Compound & Space group & Functional & AFQMC correction to the cohesive energy [eV atom⁻¹] \\
\hline
barium copper sulfide fluoride & P4/nmm, No. 129 & AFQMC on cohesion (against r²SCAN) & -0.11 \\
In$_2$AlN$_3$ & Cmc2$_1$, No. 36 & AFQMC on cohesion (against r²SCAN) & 0.12 \\